First-principles data

InGaZnO₄ in a low-density amorphous state at 5.53 g/cm³, O atom (bonded to 1 In and 2 Ga; to 1 In, 2 Ga and 1 Zn without the defect; 3.93 Å from the defect) at interstitial H (charge -1; as H on metal; nearest metals Ga at 1.7 Å, Zn at 1.8 Å, Zn at 2.1 Å, Zn at 3.3 Å and Ga at 3.7 Å)
functional: HSE06 on r2SCAN geometries
remark: such values missed their lab check; a learned potential made the glass; usually not the lowest form at this charge; includes a lasting rearrangement of the glass
C_Q (e²qQ/h) of ¹⁷O: 3.72 MHz